Computed values

Compound & Space group & Theory & Bulk modulus K [GPa] \\
\hline
TaPtIn & F$\bar{4}$3m & DFT-HSE06 & 178 \\